Computed values

formula & symmetry & system & theory & result \\
\hline
Pd12InSn3 & P4/mmm & - & r2SCAN & Drude plasma frequency 3.18 eV; root mean square (RMS) electron velocity on the Fermi surface 3.44 ×10⁵ m/s; resistivity–mean free path product (ρλ) 19.6 ×10⁻¹⁶ Ω m²; min. plasma freq. 2.74 eV; Drude plasma energy (maximum over directions) 3.38 eV; ρ × λ (best axis) 18.1 ×10⁻¹⁶ Ω m² \\
V₂Ag₂O₇ & Fdd2 & - & r2SCAN & conduction-band density-of-states effective mass 14 m_0; effective DOS N_c (T = 300 K) 1.4e+21 cm^-3; ΔE to next CB (same spin) 0.00 eV; valence-band hole effective mass 8.8 m_0; m_h* (DOS) 11 m_0; 300 K effective density of valence-band states N_V 8.9e+20 cm^-3 \\
Sc₂PbS₄ & Pnma & - & r2SCAN & per-atom electron population of the occupied Pb(6s) states 2.0; occupied Pb 6s band centre relative to the VBM -6.74 eV; per-atom electron population of the occupied Pb(6p) states 1.4; per-atom electron population of the occupied Sc(3d) states 1.6; per-atom electron population of the occupied S(3p) states 4.8; occupied S 3p band centre relative to the VBM -2.08 eV \\
Ba2BiMnO6 & Fm-3m & - & HSE06 & calculated bandgap 0.00 eV \\
Sn₃Pd₄SrBa₂ & P4̄m2 & - & r2SCAN & Drude plasma frequency 2.89 eV; root mean square (RMS) electron velocity on the Fermi surface 3.73 ×10⁵ m/s; resistivity–mean free path product (ρλ) 23.9 ×10⁻¹⁶ Ω m²; min. plasma freq. 1.82 eV; Drude plasma energy (maximum over directions) 3.30 eV; ρ × λ (best axis) 18.8 ×10⁻¹⁶ Ω m² \\
V₄OF₁₁ & P1 & - & r²SCAN+U & m_e* (4° from [001]) 7.7 m_0; m_e* (8° from [110]) 16 m_0; m_e* (4° from [11̄0]) 46 m_0 \\
ZnSbBO₅ & C2/c & 121Sb nuclear gamma resonance (NGR) spectrum & r2SCAN & Sb isomer shift δ (vs. InSb) 8.73 mm/s; antimony nuclear quadrupole coupling e²Qq 2.54 mm/s; principal component of the electric field gradient at the antimony site -5.79 ×10²¹ V/m²; electric field gradient asymmetry η at the antimony nucleus 0.88 \\
V₂MgO₄ & Cm & - & r²SCAN+U & C11 269 GPa; C12 134 GPa; C13 126 GPa; C22 291 GPa; C23 115 GPa; C33 316 GPa \\